DFT results

According to r²SCAN on HSE06 geometries, a tantalum-on-aluminum substitution (Ta(Al)) in aluminum nitride (charge +1, spin 1/2, about Cs symmetry, nucleus: N with 3 Al at 1.89 to 1.90 Å and 1 Ta at 2.03 Å, 2.03 Å from the atom with the most spin) (remark: in a test radical the isotropic part was over 25% off the all-electron value) has an isotropic ¹⁴N hfcc of 1.30 MHz and a nitrogen-14 anisotropic hyperfine parameter (A∥ − a)/2 of 2.66 MHz.